formula, symmetry, method, computed band gap [eV], expt.
K2SrBr4, I-42d, r²SCAN, 4.99, -
beta-Zn2P2O7, -, r²SCAN+rVV10, 4.55, -
LiIrSe2, P63/mmc, HSE06, 1.39, -
CuPN2, R-3m, r²SCAN, 0.79, -
BiPO4, "I41/amd, no. 141", HSE06, 5.89, "BiPO4 (phase not stated): optical gap 4.2 eV (Tauc-type extrapolation, hydrothermal powder, UV-Vis diffuse reflectance)"
Bi2Mg2Ca3Te2, "R-3m, no. 166", HSE06, 1.56, -
AuLa2Si, "Amm2, no. 38", r²SCAN, 0.00, -
LiAlGe, P4/nmm, r²SCAN, 0.00, -
LiMgCl3, P21/m, HSE06, 6.93, -
AgYSe2, "Pnma, no. 62", DD-r²SCANH with spin-orbit coupling, 3.01, -
Ba3Te4I2, "C2/c, no. 15", HSE06, 1.70, -
ScBaF5, "C2/c, no. 15", r²SCAN, 6.57, -
Th2S3, "Pnma, no. 62", PBE, 0.00, -
Ga2HfI6, P21/c, HSE06, 2.35, -
PtRb2As2, "Cmcm, no. 63", HSE06, 1.19, -
Nb3B2, "P4/mbm, no. 127", PBE, 0.00, "band gap 0 eV (metallic, no gap)"
KBa2AlTe4, I-42m, HSE06, 2.42, -
WAlInO6, "P312, no. 149", r²SCAN+rVV10, 2.73, -
InSc4AgS8, "F-43m, no. 216", HSE06, 1.29, -
LaRu2Al3, P6/mmm, r²SCAN, 0.00, -
Be2ZnO3, "Imm2, no. 44", r²SCAN, 3.94, -
HfGaTe, "P4/nmm, no. 129", r²SCAN+rVV10, 0.00, -
CdSe, "Fm-3m, no. 225", PBE, 0.00, CdSe (P63mc): band gap 1.74 eV (300 K)
Pb2OSe, "Pnma, no. 62", HSE06, 1.31, -